| compound | space group | theory | remark | enthalpy of formation [eV atom⁻¹] | observed |
|---|---|---|---|---|---|
| KLiS | P63/mmc | MACE-MPA-0 (machine-learned potential) | - | -1.18 | - |
| AuMgBa2 | No. 38 | MACE-MPA-0 (machine-learned potential) | - | -0.39 | - |
| BeCdSi2P4 | I-4 | DFT-LDA | doubtful: it includes the strain energy of another functional's geometry | -0.26 | - |
| Hg3Cd2STe4 | No. 8 | DFT (PBEsol) | - | -0.25 | - |
| La2Se3 | No. 62 | r2SCAN meta-GGA | - | -2.35 | La2Se3 (I-43d): formation enthalpy -223 kcal/mol (298 K) |
| ZnHg3S3Te | No. 6 | rMS-RPBEl | - | -0.19 | - |
| TaSnTiS6 | No. 156 | BEEF-vdW | doubtful: it relaxed to a cell whose proportions differ from the given one's by over 8% | -0.92 | - |
| Ag2Cu3Sr | No. 44 | r2SCAN meta-GGA | - | 0.06 | - |
| Pt2SnSe6 | No. 12 | optB88-vdW | doubtful: it includes the strain energy of another functional's geometry | -0.38 | - |
| K2TeCl4I2 | No. 87 | HSE06 hybrid DFT | doubtful: it includes the strain energy of another functional's geometry | -1.15 | - |
| Ga2InSc6S3 | No. 12 | DFT (PBEsol) | - | -1.27 | - |
| AlGa2PN2 | No. 156 | DFT (PBEsol) | - | -0.43 | - |